InGaZnO4 in a low-density amorphous state at 5.24 g/cm³, Ga atom (bonded to 4 O; 1.92 Å from the defect) at an O vacancy (charge +2; the missing O was bonded to 1 In, 2 Ga and 1 Zn; nearest metals Ga at 1.9 Å, Ga at 2.0 Å, Zn at 2.1 Å, In at 2.5 Å and Zn at 3.7 Å)
functional: r2SCAN
remark: such values missed their lab check; a learned potential made the glass; includes a lasting rearrangement of the glass
C_Q(⁷¹Ga): 11.4 MHz
EFG tensor asymmetry: 0.68